First-principles data

Calculations on Mn3Fe6Si2Ge (Immm, no. 71) with DFT (PBEsol) yield a density of states within about 0.4 eV of the Fermi level of 0.819 states/eV per atom, a spin polarisation near the Fermi level of 82.22 %, a shear modulus (Hill average) of 76.43 GPa, a Young's modulus (Hill average) of 208.6 GPa, a highest zone-centre vibration of the computed cell of 364.3 cm⁻¹ and a largest spin moment on one atom of 2.458 μB.